DFT results

crystal	space group	system	functional	result
Hf3Zr5N8	P3m1	Ta substituting for Zr (site 2 of 5), 20% Ta	r²SCAN+SOC	N(E) within ~0.4 eV of E$_{F}$ 0.257 states/eV per atom
SrAg$_{2}$SnS$_{3}$Se	#1	neutral vacant Ag site (VAg) (site 2 of 2), simulation box of 32 atoms	r2SCAN	average outward relaxation of the first-neighbor shell around the defect 0.030 Å; max. displacement of host atoms 0.368 Å